Simulation summary

According to r2SCAN meta-GGA, KTe₃O₆F in R3̄ has a bandgap pressure coefficient α_P of -30.6 meV/GPa, a calculated V(dE_g/dV) of 0.86 eV, a calculated change in the smallest direct energy gap per unit volumetric strain of -0.02 eV and a bulk modulus of 28.0 GPa. According to r2SCAN+rVV10, C₁₀H₂₁Br₂N₃ in P2₁ has a bandgap pressure coefficient α_P of 72.3 meV/GPa, a calculated V(dE_g/dV) of -0.79 eV, a calculated change in the smallest direct energy gap per unit volumetric strain of -0.86 eV and a bulk modulus of 11.0 GPa. At the r2SCAN+rVV10 level, rocksalt strontium selenide in Fm3̄m shows a bandgap pressure coefficient α_P of -44.7 meV/GPa, a calculated V(dE_g/dV) of 2.09 eV, a calculated change in the smallest direct energy gap per unit volumetric strain of 1.78 eV and a bulk modulus of 46.7 GPa. Measurements on it find a bulk modulus of 46.7 GPa (298 K, isothermal). At the r2SCAN+rVV10 level, the potassium gold arsenide K₂AuAs in Cmcm shows a bandgap pressure coefficient α_P of 4.7 meV/GPa, a calculated V(dE_g/dV) of -0.12 eV, a calculated change in the smallest direct energy gap per unit volumetric strain of 0.42 eV and a bulk modulus of 24.6 GPa. At the r2SCAN+U level, the copper nickel iron fluoride CuNiFeF₆ in P4₂nm shows a bandgap pressure coefficient α_P of 7.2 meV/GPa, a calculated V(dE_g/dV) of -0.87 eV, a calculated change in the smallest direct energy gap per unit volumetric strain of -0.90 eV, a slope of ln(magnetic moment) vs. ln(volume) of 0.05 and a bulk modulus of 120 GPa. At the r2SCAN+U level, HoCrTeO₆ in P3̄1c (remark: 4f levels left out; 4f moments left out) shows a bandgap pressure coefficient α_P of 20.9 meV/GPa, a calculated V(dE_g/dV) of -3.41 eV, a slope of ln(magnetic moment) vs. ln(volume) of 0.12 and a bulk modulus of 163 GPa. According to r2SCAN+rVV10, C7H5N4Tl in C2/c has a bandgap pressure coefficient α_P of -160 meV/GPa, a calculated V(dE_g/dV) of 2.66 eV, a calculated change in the smallest direct energy gap per unit volumetric strain of 1.79 eV and a bulk modulus of 16.7 GPa. At the r2SCAN meta-GGA level, the potassium lanthanum titanium oxide K₂La₂Ti₃O₁₀ in I4/mmm shows a bandgap pressure coefficient α_P of 2.8 meV/GPa, a calculated V(dE_g/dV) of -0.32 eV, a calculated change in the smallest direct energy gap per unit volumetric strain of 0.20 eV and a bulk modulus of 112 GPa.